With r2SCAN meta-GGA, we obtain for Ca3BCNBr2 (Pnma) an electron effective mass for density of states calculations of 1.1 m_e, a N_C (300 K) of 2.9e+19 cm^-3, an energy difference between the first and second conduction bands of 0.00 eV, an effective mass of a hole (m*_h) of 3.0 m_e, a hole density-of-states effective mass of 3.7 m_e and a hole effective density of states (Nv) at 300 K of 1.8e+20 cm^-3.

Calculations on TaFeNi (Imma) with r2SCAN meta-GGA yield an avg. Bader charge (Ta) of 0.89 e, an avg. Bader charge (Fe) of -0.23 e and an avg. Bader charge (Ni) of -0.66 e.

With r2SCAN meta-GGA, we obtain for LaMg2Zn2In2 (R-3m) a modulus of rigidity of 39.6 GPa, a Young modulus of 96.0 GPa, a Poisson's ratio of 0.21, a ρ of 5.55 g/cm³, a bulk modulus (K) of 55.3 GPa and a universal anisotropy factor A_U of 0.06.

With r2SCAN meta-GGA, we obtain for Hf5ZnBi3 (P63/mcm) a Bi 6p PDOS per atom integrated over occupied states of 3.5 and a band center ε_6p − E_F of occupied Bi states of -4.07 eV.

Calculations on BiMn2Cl8 (P-1) with r²SCAN+U+rVV10 yield a Bi 6s PDOS per atom integrated over occupied states of 2.0, an occupied Bi 6s band center relative to the valence band maximum of -9.40 eV, a Bi 6p PDOS per atom integrated over occupied states of 1.8, a Mn 3d PDOS per atom integrated over occupied states of 5.1, an occupied Mn 3d band center relative to the valence band maximum of -3.53 eV and a Cl 3p PDOS per atom integrated over occupied states of 5.5.

With r2SCAN meta-GGA, we obtain for CuSiP2 (I-42d) a V_zz(P) of 3.96 ×10²¹ V/m² and an EFG asymmetry parameter η at the P site of 0.84.

With r²SCAN + SOC, we obtain for HfZr2Pd4Sb4 (I-42m) a valence-band spin-orbit splitting Δ_SO of 0.13 eV, a spin splitting of the valence band of 0.00 meV, a linear-in-k valence-band spin-splitting parameter of 0.13 eV Å, a conduction-band spin splitting Δ_c of 0.00 meV and a spin-splitting coefficient α_CB of 0.14 eV Å.

With r2SCAN meta-GGA, we obtain for K2SrZn2H8 (R-3m) a cell volume per atom of 13.9 Å3/atom.

Calculations on BaIrB (Cmce) with r2SCAN meta-GGA yield a partial DOS of Ba 5d states at E_F per eV and Ba atom of 0.42, a partial DOS of Ir 5d states at E_F per eV and Ir atom of 0.19 and a partial DOS of B 2p states at E_F per eV and B atom of 0.27.

With r2SCAN meta-GGA, we obtain for Ba2LaRh (P4/nmm) (remark: metallic, and in good metals electrons carry most of the heat) a Pugh ratio (K/G) of 1.81, a speed of sound (longitudinal) of 2.53 km/s, a shear wave velocity of 1.43 km/s, an average elastic wave velocity v_m of 1.59 km/s, a θ_D of 134 K and a κ_min of 0.24 W m-1 K-1.

Calculations on TlScGeSe3 (P21/m) with r²SCAN+rVV10 yield a calculated SOC-corrected minimum direct gap of 1.34 eV.

With r2SCAN meta-GGA, we obtain for W8Fe (I4/mmm) an elastic stiffness C11 of 479 GPa, an elastic stiffness C12 of 198 GPa, an elastic stiffness C13 of 201 GPa, an elastic stiffness C33 of 508 GPa, an elastic stiffness C44 of 145 GPa and an elastic stiffness C66 of 145 GPa.

Calculations on Li2HgAlF8 (Cmmm) with r2SCAN meta-GGA yield a conduction-band effective mass of 4.80 m_e.

Calculations on C6H4Cl2N2NiO (P2/c) with HSE06 hybrid DFT yield a calculated electronic band gap of 2.46 eV.

Calculations on KCaLaCl6 (P-31c) with r²SCAN+rVV10 shifted to the HSE06 gap yield a direct-transition absorption onset at α = 1 × 10⁴ cm⁻¹ of 6.72 eV, a calculated absorption onset relative to the band gap of 0.13 eV, a direct-transition absorption onset at α = 10 × 10⁴ cm⁻¹ of 7.03 eV, a direct optical absorption coefficient α at λ = 589 nm of 0.00 per μm and a limiting efficiency of a 0.5-micrometre-thick solar cell based on the direct absorption spectrum of 0.0 %.

With r²SCAN+U, we obtain for AgCo(SO4)2 (P-1) an avg. Bader charge (Ag) of 0.82 e, an avg. Bader charge (Co) of 1.88 e, an avg. Bader charge (S) of 4.08 e and an avg. Bader charge (O) of -1.36 e.